Calculated properties

| compound | symmetry | system | theory | remark | result |
|---|---|---|---|---|---|
| CuAlGeSe₄(001) surface | I4̄ | top layer a half-occupied layer of Al, then 2 Se, from the bulk band edges | r2SCAN meta-GGA | - | electron affinity (EA) 4.4 eV |
| ordered In₀.₇₅Ga₀.₂₅P | P4̄3m | Hᵢ | DD-RSH-CAM | - | (-/+) thermodynamic transition level above the valence band edge 1.37 eV; (-/+) thermodynamic transition level below the conduction band edge 0.25 eV |
| m-hafnia | - | Oᵢ–W_Hf | HSE06 hybrid DFT | the host may rearrange around W_Hf–O_i(-4) | binding energy of the complex (positive means attraction) for W_Hf⁻ + Oᵢ²⁻ + e⁻ -> (W_Hf-Oᵢ)⁴⁻ 0.06 eV |
| barium nitride hydride | R3̄m | O_N | r2SCAN with HSE06 band edges | further charges may be stable | donor ionization energy (0/+) 0.00 eV |
| V₃AlC₂(101̄1) surface | P6₃/mmc | top layer Al (out of VAlC), then V, VC (out of VAlC), V, C, AlC (out of VAlC) and V and, on the other side, top layer V (out of VAlC), then C, Al (out of VAlC), V, V, VC (out of VAlC) and C | r2SCAN meta-GGA | - | averaged surface energy E_surf 2.39 J/m²; average of the principal surface stresses (mean of both faces, tension positive) 2.5 N/m |
| Mg2NiTa2O8 | C2/c | (100) surface, ending in Mg over O, from the bulk band edges | r2SCAN+U | - | electron affinity (EA) 2.0 eV |
| pyrite-type magnesium ditelluride(100) surface | - | top layer Te, then Mg | r2SCAN+rVV10 | - | surface formation energy 0.4 J/m² |
| Mn₀.₀₆₂Zr₀.₉₃₈O₂ | P2₁/c | random substitutional alloy | r2SCAN meta-GGA | - | enthalpy of mixing 23.1 meV/atom; Ω (regular solution model) 1.182 eV per shared site; net spin moment m_s 0.06 μB/atom; density ρ 5.73 g/cc; departure of the cell volume from Vegard's law (positive if larger) 0.5 % |
| Ba₃(BO₃)As | P6₃/mmc | O_As | r2SCAN with HSE06 band edges | - | emission FWHM at 300 K for hole capture in charge state 0 0.48 eV |
| Bi₃GaS₆(110) surface | Cmc2₁ | top layer S, then Bi, S and S | r2SCAN+rVV10 | - | surface formation energy 0.4 J/m² |
| V₅Se₄ | C2/m | - | r2SCAN meta-GGA | - | enthalpy of formation -0.9 eV per atom |
| monoclinic Ba₂BiSbO₆ | - | V_Bi, in the growth environment that most promotes this defect | r2SCAN with HSE06 band edges | - | midgap formation energy -0.46 eV |
| AgCuAl₂O₄ | P6̄m2 | F_O, 2g site at (0, 0, 0.18) | r2SCAN with HSE06 band edges | further charges may be stable | no. of unpaired electrons for defect charge +1 0.00; no. of unpaired electrons for defect charge 0 1 |
| ullmannite-type PdSbS | P213 | (110) surface, ending in S over Pd2SbS | r2SCAN meta-GGA | - | outward relaxation of surface S atoms relative to the slab center -0.05 angstrom |
| CaNi4Sn2 | I4/mcm | (110) surface, ending in half a plane of Ca over Sn | r2SCAN meta-GGA | - | vacuum work function 2.9 eV |
| Ba2TiSnO6 | Fm-3m | Ba vacancy | r2SCAN with HSE06 band edges | - | (2-/-) thermodynamic transition level above the valence band edge 0.69 eV; (2-/-) thermodynamic transition level below the conduction band edge 3.80 eV |
| Y₃Pd₃InAl₂(011) surface | Amm2 | top layer YAl, then Pd and, on the other side, top layer In, then Pd | r2SCAN meta-GGA | - | averaged surface energy E_surf 1.33 J/m²; average of the principal surface stresses (mean of both faces, tension positive) 0.9 N/m |
| ordered MgTe₀.₇₅Se₀.₂₅(100) surface | P4̄m2 | top layer Mg₂TeSe, then Mg₂Te₂, from the bulk band edges | r2SCAN+rVV10 | - | electron affinity (EA) 3.2 eV |
| LaNi2Al3 | Cmcm | (110) surface, ending in Al over Al and, on the other side, ending in La over 2 Ni | r2SCAN meta-GGA | - | averaged surface energy E_surf 1.55 J/m²; average of the principal surface stresses (mean of both faces, tension positive) 0.9 N/m |
| ordered Ga₀.₅Al₀.₅N | Pmc2₁ | Fe_Ga | r2SCAN with HSE06 band edges | - | emission FWHM at 300 K for hole capture in charge state -1 0.51 eV |
| Y₈GeP₃S₄(0001) surface | R3̄m | top layer a half-occupied layer of S, then 4 Y | r2SCAN meta-GGA | - | vacuum work function 4.3 eV |
| Zn₂Ge₂AsP₃ | C2 | O_P, site 2b, x/a = 0, y/b = 0.76, z/c = 0.5 | r2SCAN with HSE06 band edges | - | (-/+) thermodynamic transition level above the valence band edge 0.67 eV; (-/+) thermodynamic transition level below the conduction band edge 1.13 eV |
| indium telluride chloride(010) surface | P2₁/c | top layer Cl, then In | r2SCAN+rVV10 | - | energy of filled surface states above the top of the valence band 0.48 eV; azimuthally averaged tensile surface stress 0.1 N/m |
| SrRhGe₃(001) surface | I4mm | top layer Sr, then Ge | r2SCAN meta-GGA | - | vacuum work function 2.3 eV |